{"compound": "c-[C(C(CH2)(CH3))CHCHC(CH3)CHCH]* + O* → c-[C(C(CH2)2)CHCHC(CH3)CHCH]* + OH* on Ru(10-15)", "method": "optB88-vdW//rev-vdW-DF2", "remark": "not checked against measurements", "reaction energy with each species adsorbed separately [eV]": 0.18}
{"compound": "NHN(a) → N2(a) + H(a) on the Mo(110) facet", "method": "optB88-vdW//rev-vdW-DF2", "remark": "not checked against measurements", "reaction energy with each species adsorbed separately [eV]": -0.33}